Calculated properties

- CaGa4O7 [C2/c]: r2SCAN meta-GGA low-frequency dielectric constant 10